First-principles data

[HISS+SOC] Ga4AlP4Sb in Cm, (010) surface, 5.9 Å film: electron affinity = 4.77 eV